crystal, space group, case, method, result
VSnGe, P3212, -, BLYP, magnetic moment per atom 0.10 Bohr magnetons per atom
Nb4SnC2S, P-6m2, "(11-20) surface, 8.1 Å film", hybrid DFT (HSE06), E_vac − EF 3.87 eV
PtSiS, Pca21, "(100)-oriented surface, film thickness 11.5 Å", EV93, electron affinity 4.33 eV
Sr6Mg2N, Fm-3m, "neutral Sr self-interstitial, 36-atom supercell, referenced to the pure elements", r²SCAN+SOC, defect formation energy 2.25 eV